DFT results

## triclinic Ni4Cu2Pt (P-1)
HSE06 results
remark: doubtful: it includes the strain energy of another functional's geometry
ΔH_mix relative to PtNi6 (R-3) and PtCu6 (R-3): 40.30 meV atom⁻¹